First-principles data

2H-elemental silver / rSCAN (remark: doubtful: it includes the strain energy of another functional's geometry) / energy relative to the face-centred cubic (fcc) structure -0.58 meV atom⁻¹
hcp nickel, started as hcp / PET-OMat-S (machine-learned potential) / energy relative to the face-centred cubic (fcc) structure 27.40 meV atom⁻¹
Tc (Im-3m) / MACE-MPA-0 (machine-learned potential) / energy relative to the face-centred cubic (fcc) structure 190.9 meV atom⁻¹
hcp Li (P63/mmc) / MEAM (force field) / energy relative to the face-centred cubic (fcc) structure 0.44 meV atom⁻¹
aluminium (Al) (#229) / MEAM (force field) / energy relative to the face-centred cubic (fcc) structure 118.3 meV atom⁻¹
Au (Im-3m) / PBE+D3(BJ)+SOC (remark: doubtful: it includes the strain energy of another functional's geometry) / energy relative to the face-centred cubic (fcc) structure 27.71 meV atom⁻¹
molybdenum (Mo) (#229) / LDA (remark: doubtful: it includes the strain energy of another functional's geometry) / energy relative to the face-centred cubic (fcc) structure -419.1 meV atom⁻¹
hcp niobium metal / EAM (force field) / energy relative to the face-centred cubic (fcc) structure 0.00 meV atom⁻¹
cerium metal (Ce) (#229) / PET-OMat-S (machine-learned potential) / energy relative to the face-centred cubic (fcc) structure 260.9 meV atom⁻¹
Ti (Im-3m) / TPSS (remark: doubtful: it includes the strain energy of another functional's geometry) / energy relative to the face-centred cubic (fcc) structure 61.83 meV atom⁻¹
bcc iridium / LDA (remark: doubtful: it includes the strain energy of another functional's geometry) / energy relative to the face-centred cubic (fcc) structure 696.5 meV atom⁻¹
Pt (Im-3m) / GFN1-xTB (tight binding) / energy relative to the face-centred cubic (fcc) structure 5.36 meV atom⁻¹
hcp ruthenium metal / SevenNet-l3i5 (machine-learned potential) / energy relative to the face-centred cubic (fcc) structure -96.93 meV atom⁻¹
Cu (Im-3m) / GFN1-xTB (tight binding) / energy relative to the face-centred cubic (fcc) structure 21.00 meV atom⁻¹
Pd (Im-3m) / LDA (VWN) (remark: doubtful: it includes the strain energy of another functional's geometry) / energy relative to the face-centred cubic (fcc) structure 60.99 meV atom⁻¹
hcp Mn (P63/mmc) / PBE / energy relative to the face-centred cubic (fcc) structure -29.58 meV atom⁻¹
W (Im-3m) / LDA (remark: doubtful: it includes the strain energy of another functional's geometry) / energy relative to the face-centred cubic (fcc) structure -510.9 meV atom⁻¹